Within r²SCAN+rVV10, Cd11Zn4AuTe16 (space group I-42m) is found to have a magnetic moment per atom of 0.00 μB per atom.

Co13Ir2 (space group P-1) was studied in r2SCAN meta-GGA, where its magnetic moment per atom equals 1.75 μB per atom.